DFT results

DFT (PBEsol) gives ScGeTaO₆ (100) (P4₂nm, #102) (t_film = 4.6 Å) a valence band maximum below the vacuum level of 7.8 eV.